First-principles data

## amorphous Ti32Nb26Ta11Te31 oxide
r2SCAN+rVV10 results
remark: a learned potential made the glass
density (d): 5.042 g cm⁻³
elastic modulus (E): 71.4 GPa
mean cationic coordination number ⟨CN⟩: 5.09
avg. bond length: 1.952 angstrom
E_form: -2.49 eV atom⁻¹

## amorphous Si74Mg26 oxynitride with 45% N
r2SCAN+rVV10 results
remark: a learned potential made the glass
density (d): 2.854 g cm⁻³
elastic modulus (E): 160 GPa
mean cationic coordination number ⟨CN⟩: 4.21
avg. bond length: 1.808 angstrom
E_form: -2.08 eV atom⁻¹

## non-crystalline La₀.₆Hf₀.₂₃Sc₀.₁₇O₁.₆₁₅
r2SCAN+rVV10 results
remark: a learned potential made the glass
density (d): 6.683 g cm⁻³
elastic modulus (E): 99.1 GPa
mean cationic coordination number ⟨CN⟩: 6.44
avg. bond length: 2.342 angstrom
E_form: -3.74 eV atom⁻¹

## a-Fe₀.₄Ni₀.₃₁B₀.₁₇P₀.₁₂
r2SCAN results
remark: a learned potential made the glass
density (d): 7.367 g cm⁻³
average number of nearest neighbors per atom: 11.7
avg. bond length: 2.433 angstrom
E_form: -0.129 eV atom⁻¹

## non-crystalline Hf₀.₇Si₀.₃O₂
r2SCAN+rVV10 results
remark: a learned potential made the glass
density (d): 7.177 g cm⁻³
elastic modulus (E): 125 GPa
mean cationic coordination number ⟨CN⟩: 5.62
avg. bond length: 1.999 angstrom
E_form: -3.48 eV atom⁻¹

## non-crystalline Sn₀.₄₄In₀.₃₆W₀.₂O₂.₀₂
r2SCAN+rVV10 results
remark: a learned potential made the glass
density (d): 6.718 g cm⁻³
elastic modulus (E): 98.5 GPa
mean cationic coordination number ⟨CN⟩: 5.65
avg. bond length: 2.053 angstrom
E_form: -1.89 eV atom⁻¹

## SiO2–SrO–Y2O3 glass (75.9 mol% SiO2, 17.1 mol% SrO, 7 mol% Y2O3)
r2SCAN+rVV10 results
remark: a learned potential made the glass
density (d): 3.121 g cm⁻³
elastic modulus (E): 67.7 GPa
mean cationic coordination number ⟨CN⟩: 4.81
avg. bond length: 1.975 angstrom
E_form: -3.15 eV atom⁻¹

## non-crystalline Ta₀.₇₇Zr₀.₂₃O₂.₃₉
r2SCAN+rVV10 results
remark: a learned potential made the glass
density (d): 7.093 g cm⁻³
elastic modulus (E): 94.7 GPa
mean cationic coordination number ⟨CN⟩: 5.78
avg. bond length: 2.000 angstrom
E_form: -3.14 eV atom⁻¹

## amorphous Si93Mg7 oxide
r2SCAN+rVV10 results
remark: a learned potential made the glass
density (d): 2.239 g cm⁻³
elastic modulus (E): 70.3 GPa
mean cationic coordination number ⟨CN⟩: 4.02
avg. bond length: 1.650 angstrom
E_form: -2.97 eV atom⁻¹

## non-crystalline lanthanum aluminum oxynitride (Al/(La+Al) = 0.49, N/(N+O) = 0.47)
r2SCAN+rVV10 results
remark: a learned potential made the glass
density (d): 5.126 g cm⁻³
elastic modulus (E): 102 GPa
mean cationic coordination number ⟨CN⟩: 5.08
avg. bond length: 2.247 angstrom
E_form: -2.49 eV atom⁻¹

## non-crystalline In₀.₉Al₀.₀₅Ge₀.₀₅O₁.₅₃
r2SCAN+rVV10 results
remark: a learned potential made the glass
density (d): 6.644 g cm⁻³
elastic modulus (E): 111 GPa
mean cationic coordination number ⟨CN⟩: 5.52
avg. bond length: 2.135 angstrom
E_form: -1.85 eV atom⁻¹

## a-Fe₀.₆₁Co₀.₁₉Zr₀.₁₄B₀.₀₆
r2SCAN results
remark: a learned potential made the glass
density (d): 7.563 g cm⁻³
average number of nearest neighbors per atom: 12.3
avg. bond length: 2.626 angstrom
E_form: 0.0267 eV atom⁻¹

## non-crystalline As₀.₁₉Te₀.₅₂₆Se₀.₂₈₄
a learned potential results
mass per unit volume: 5.142 g cm⁻³
total atom concentration: 29.83 atoms/nm³
average number of nearest neighbors per atom: 2.323

## non-crystalline Al₀.₅₅Hf₀.₂₈Ti₀.₁₇O₁.₇₂₅
r2SCAN+rVV10 results
remark: a learned potential made the glass
density (d): 5.474 g cm⁻³
elastic modulus (E): 150 GPa
mean cationic coordination number ⟨CN⟩: 5.33
avg. bond length: 1.936 angstrom
E_form: -3.38 eV atom⁻¹

## amorphous B50Si31P19 oxide
r2SCAN+rVV10 results
remark: a learned potential made the glass
density (d): 2.117 g cm⁻³
elastic modulus (E): 39.4 GPa
mean cationic coordination number ⟨CN⟩: 3.58
avg. bond length: 1.496 angstrom
E_form: -2.60 eV atom⁻¹

## non-crystalline hafnium zirconium oxynitride (Zr/(Hf+Zr) = 0.32, N/(N+O) = 0.11)
r2SCAN+rVV10 results
remark: a learned potential made the glass
density (d): 8.257 g cm⁻³
elastic modulus (E): 149 GPa
mean cationic coordination number ⟨CN⟩: 6.26
avg. bond length: 2.122 angstrom
E_form: -3.46 eV atom⁻¹